Calculated properties

We ran scalar-relativistic LDA on a neutral Mg atom interacting with a neutral Lu atom in vacuum (head-on approach along the lowest potential curve found, at the stated c.m. energy) (remark: not checked against measurements) and found that its distance of closest approach (at 1000 eV) is 0.532 Å and its distance of closest approach (at 3000 eV) is 0.3673 Å.

We ran scalar-relativistic Hartree-Fock on a neutral P atom interacting with a neutral Co atom in vacuum (head-on approach along the lowest potential curve found, at the stated c.m. energy) (remark: not checked against measurements) and found that its distance of closest approach (at 1000 eV) is 0.4636 Å and its distance of closest approach (at 3000 eV) is 0.3082 Å.

When an isolated pair of neutral Ne and Au atoms (lowest electronic state found, head-on collision, by centre-of-mass energy) is calculated with scalar-relativistic LDA (remark: not checked against measurements), the distance of closest approach (at 1000 eV) is 0.528 Å and the distance of closest approach (at 3000 eV) is 0.3609 Å.

We ran scalar-relativistic ωB97M-V on an isolated pair of neutral Mn and Se atoms (lowest electronic state found, head-on collision, by centre-of-mass energy) (remark: not checked against measurements) and found that its distance of closest approach (at 1000 eV) is 0.552 Å and its distance of closest approach (at 3000 eV) is 0.387 Å.

When a neutral Ne atom interacting with a neutral Ca atom in vacuum (head-on approach along the lowest potential curve found, at the stated c.m. energy) is calculated with scalar-relativistic r²SCAN (remark: not checked against measurements), the distance of closest approach (at 1000 eV) is 0.3901 Å and the distance of closest approach (at 3000 eV) is 0.2375 Å.

We ran scalar-relativistic ωB97M-V on a neutral Kr atom interacting with a neutral Os atom in vacuum (head-on approach along the lowest potential curve found, at the stated c.m. energy) (remark: not checked against measurements; lacks spin-orbit coupling, which matters here) and found that its distance of closest approach (at 1 eV) is 2.429 Å, its distance of closest approach (at 3 eV) is 2.039 Å, its distance of closest approach (at 10 eV) is 1.737 Å, its distance of closest approach (at 30 eV) is 1.467 Å and its distance of closest approach (at 100 eV) is 1.182 Å.

We ran scalar-relativistic LDA on a neutral Fe atom interacting with a neutral Ag atom in vacuum (head-on approach along the lowest potential curve found, at the stated c.m. energy) (remark: not checked against measurements) and found that its distance of closest approach (at 1 eV) is 1.820 Å, its distance of closest approach (at 3 eV) is 1.721 Å, its distance of closest approach (at 10 eV) is 1.536 Å, its distance of closest approach (at 30 eV) is 1.310 Å, its distance of closest approach (at 100 eV) is 1.049 Å and its distance of closest approach (at 300 eV) is 0.817 Å.

When an isolated pair of neutral P and Ge atoms (lowest electronic state found, head-on collision, by centre-of-mass energy) is calculated with scalar-relativistic CCSD(T) (remark: not checked against measurements), the distance of closest approach (at 1 eV) is 1.626 Å, the distance of closest approach (at 3 eV) is 1.558 Å, the distance of closest approach (at 10 eV) is 1.413 Å, the distance of closest approach (at 30 eV) is 1.206 Å, the distance of closest approach (at 100 eV) is 0.928 Å and the distance of closest approach (at 300 eV) is 0.702 Å.

When an isolated pair of neutral Sc and Co atoms (lowest electronic state found, head-on collision, by centre-of-mass energy) is calculated with scalar-relativistic ωB97M-V (remark: not checked against measurements), the distance of closest approach (at 1000 eV) is 0.507 Å and the distance of closest approach (at 3000 eV) is 0.3404 Å.

When a neutral B atom interacting with a neutral Mg atom in vacuum (head-on approach along the lowest potential curve found, at the stated c.m. energy) is calculated with scalar-relativistic LDA (remark: not checked against measurements), the distance of closest approach (at 1 eV) is 1.670 Å, the distance of closest approach (at 3 eV) is 1.504 Å, the distance of closest approach (at 10 eV) is 1.233 Å, the distance of closest approach (at 30 eV) is 0.906 Å, the distance of closest approach (at 100 eV) is 0.622 Å and the distance of closest approach (at 300 eV) is 0.4279 Å.

When a neutral O atom interacting with a neutral Re atom in vacuum (head-on approach along the lowest potential curve found, at the stated c.m. energy) is calculated with scalar-relativistic r²SCAN (remark: not checked against measurements; lacks spin-orbit coupling, which matters here), the distance of closest approach (at 1 eV) is 1.309 Å, the distance of closest approach (at 3 eV) is 1.275 Å, the distance of closest approach (at 10 eV) is 1.191 Å, the distance of closest approach (at 30 eV) is 1.059 Å and the distance of closest approach (at 100 eV) is 0.864 Å.

When a neutral Rb atom interacting with a neutral W atom in vacuum (head-on approach along the lowest potential curve found, at the stated c.m. energy) is calculated with scalar-relativistic MP2 (remark: not checked against measurements; lacks spin-orbit coupling, which matters here; less sure, as one determinant describes the pair poorly), the distance of closest approach (at 1 eV) is 2.327 Å.

We ran scalar-relativistic r²SCAN on a neutral H atom interacting with a neutral Al atom in vacuum (head-on approach along the lowest potential curve found, at the stated c.m. energy) (remark: not checked against measurements) and found that its distance of closest approach (at 1000 eV) is 0.1048 Å.

We ran scalar-relativistic PBE0 on a neutral Rh atom interacting with a neutral Cd atom in vacuum (head-on approach along the lowest potential curve found, at the stated c.m. energy) (remark: not checked against measurements) and found that its distance of closest approach (at 1 eV) is 2.078 Å, its distance of closest approach (at 3 eV) is 1.942 Å, its distance of closest approach (at 10 eV) is 1.722 Å, its distance of closest approach (at 30 eV) is 1.479 Å, its distance of closest approach (at 100 eV) is 1.196 Å and its distance of closest approach (at 300 eV) is 0.940 Å.

We ran scalar-relativistic LDA on a neutral He atom interacting with a neutral Re atom in vacuum (head-on approach along the lowest potential curve found, at the stated c.m. energy) (remark: not checked against measurements) and found that its distance of closest approach (at 300 eV) is 0.4726 Å, its distance of closest approach (at 1000 eV) is 0.2989 Å and its distance of closest approach (at 3000 eV) is 0.1836 Å.

We ran scalar-relativistic PBE0 on a neutral Pd atom interacting with a neutral Ir atom in vacuum (head-on approach along the lowest potential curve found, at the stated c.m. energy) (remark: not checked against measurements) and found that its distance of closest approach (at 300 eV) is 0.965 Å, its distance of closest approach (at 1000 eV) is 0.736 Å and its distance of closest approach (at 3000 eV) is 0.542 Å.